DFT results

Formula; Space group; Case; Theory; Result
ZnGaSnSb3; Cm; -; r²SCAN+rVV10; formation energy -0.1 eV/atom
Au2ScRuO6; P1; -; r2SCAN meta-GGA; "density 8.01 g/cm^3; E_hull (compound itself excluded from the hull) 34 meV atom⁻¹; atomisation energy per atom 4.78 eV/atom; density of states at the Fermi level 0.08 per eV per atom"
γs-lithium iron silicate; -; -; PBEsol+DMFT at 600 K, paramagnetic; "largest equal-time local moment along one axis in DMFT 3.88 μ_B; maximum persistent local magnetic moment along one axis in the paramagnetic state (DMFT) 3.86 μ_B; E_g (DMFT, paramagnetic) 3.6 eV"
La2Co2S5; Pnma; -; HSE06+D3; net magnetization 0.0 μ_B/atom
In7Si; Im-3m; -; r2SCAN meta-GGA; formation energy 0.2 eV/atom
CaNiO2; Fd-3m; couplings: orders-hse06, transition: Curie, tesla: 5; classical Monte Carlo in a field (on HSE06's couplings and r²SCAN+U's moments); "ΔS_max magnitude (0–5 T) 16.2 J/(kg K); peak volumetric MCE entropy change (ΔB = 5 T) 79 mJ/(cm³ K)"
TiSi2O5; P1; -; r²SCAN+U; formation energy -3.0 eV/atom
Ga5TiO4; P2_1/c; -; r2SCAN meta-GGA; average volume per atom 15 Å³ per atom